Formula & Symmetry & Theory & Result \\
\hline
As4 Ba4 Hf1 & P4$_{2}$/nmc & r²SCAN+rVV10 & Ba 5p electron count per atom (filled states) 6.0; centroid of the occupied Ba 5p PDOS (E$_{VBM}$ = 0) -13.24 eV; Hf 5d electron count per atom (filled states) 3.0; As 4s electron count per atom (filled states) 1.7; centroid of the occupied As 4s PDOS (E$_{VBM}$ = 0) -9.31 eV; As 4p electron count per atom (filled states) 4.6 \\
Al4 La1 Mn1 & Cmcm & r2SCAN & La 5d electron count per atom (filled states) 2.5; barycentre of the filled part of the La 5d band referenced to the Fermi energy -2.33 eV; La 4f electron count per atom (filled states) 0.2; barycentre of the filled part of the La 4f band referenced to the Fermi energy -1.31 eV; Mn 3d electron count per atom (filled states) 5.7; barycentre of the filled part of the Mn 3d band referenced to the Fermi energy -2.72 eV \\
Ga1 Ni4 V1 & C2/m & r2SCAN & V 3d electron count per atom (filled states) 3.9; barycentre of the filled part of the V 3d band referenced to the Fermi energy -2.53 eV; Ni 3d electron count per atom (filled states) 8.8; barycentre of the filled part of the Ni 3d band referenced to the Fermi energy -2.14 eV; Ga 4s electron count per atom (filled states) 1.3; barycentre of the filled part of the Ga 4s band referenced to the Fermi energy -7.77 eV \\
Ni1 Y2 Zn3 & Pmm2 & r2SCAN & Y 4d electron count per atom (filled states) 2.5; barycentre of the filled part of the Y 4d band referenced to the Fermi energy -2.03 eV; Ni 3d electron count per atom (filled states) 8.9; barycentre of the filled part of the Ni 3d band referenced to the Fermi energy -1.71 eV; Zn 3d electron count per atom (filled states) 9.9; barycentre of the filled part of the Zn 3d band referenced to the Fermi energy -7.32 eV \\